Simulation summary

| compound | symmetry | case | functional | surface energy per unit area [J/m2] |
|---|---|---|---|---|
| (01-12) CaZn3C4O12 surface | R32, no. 155 | terminated by O over O, ZnC, O and O | r²SCAN | 0.6 |